DFT results

We ran HSE06 ΔSCF on r2SCAN+rVV10 geometries on an N atom (bonded to 2 C and Hf) of intact adsorbed HfCp(NMe2)3 on bare bixbyite In2O3(111) (coverage 0.56 per nm²) (remark: its lab check passed, but had no case like this; at best metastable, as a reacted form is lower) and found that its core-level N 1s binding energy (from the vacuum level of the adsorbate-free surface, calibrated to one measured line) is 402.76 eV.
We ran r2SCAN on a Zn atom (bonded to 4 O; 2.89 Å from the defect) at interstitial H (charge +1; as a hydroxyl; nearest metals In at 2.5 Å, Zn at 2.5 Å, Zn at 2.6 Å, Zn at 2.8 Å and Zn at 2.8 Å) in amorphous In-Zn oxide (In:Zn = 1:5) (remark: such values missed their lab check; a learned potential made the glass; includes a lasting rearrangement of the glass) and found that its quadrupole coupling C_Q of ⁶⁷Zn is 11.9 MHz and its field-gradient asymmetry η is 0.41.
When a K-for-Ga substitution (K_Ga) in β-Ga2O3 (charge +2, spin 2, on the Ga site with 4 O at a mean 1.84 Å, about C1 symmetry, nucleus: Ga with 6 O at 1.87 to 2.10 Å, 5.03 Å from the atom with the most spin) is calculated with r2SCAN on HSE06 geometries (remark: a lower, rearranged state exists; the ground state is unsure; the isotropic part lacks core polarization; in a test radical the isotropic part was over 25% off the all-electron value), the isotropic ⁶⁹Ga hyperfine coupling a is -22.0 MHz and the axial ⁶⁹Ga hyperfine coupling b (A∥ = a + 2b) is -0.36 MHz.
When an intermediate complex in the gas-phase protolytic reaction between MoO(NH2)3Cl and NH3 forming MoO(NH2)4 and HCl (singlet, whose only reacting bonds are the old H-N and the new Mo-N, off the path) is calculated with ωB97X-D3(BJ), the H-Cl distance (bond that the reaction forms) is 2.02 Å and the H-Cl Mayer bond order (bond that the reaction forms) is 0.26.